Compound, Space group, Functional, Mean atomic volume [A^3/atom]
LiVO2(SO4), Pna21, r²SCAN+U, 11.9
La2HfSe5, No. 62, r²SCAN+rVV10, 24.6